Calculated properties

* K₂MnCl₄Br₂ (space group I4/mmm), (001) biaxial strain, ε = +2.4%: DFT (r2SCAN) net moment 0.33 μB/atom
* 1T-VS₂, +3.38% shear deformation between [112̄0] and [0001]: DFT (r2SCAN) density of states within about 0.2 eV of the Fermi level 0.337 states/eV per atom, mean Fermi velocity 1.499 10⁵ m/s, spin polarisation near the Fermi level 69.49 %, largest spin moment on one atom 1.092 μB